Compound, Space group, Case, Theory, Result
triclinic Se5S3, P1, pressure: 4 GPa, r2SCAN+D3(BJ), atomic volume 23.2 Å^3/atom
gamma-H4NBr, P4/nmm, -0.75% uniaxial strain along [100], r2SCAN+D3(BJ), calculated band gap 4.98 eV